orthorhombic SnGeSi6 (Amm2) was studied in PET-OMat-S (machine-learned potential), where its ΔH_mix relative to GeSi3 (Cmcm) and SnSi3 (Cmcm) equals -6.746 meV per atom.